formula	space group	functional	bulk modulus [GPa]
ZrAsP	P4/nmm	PBEsol	129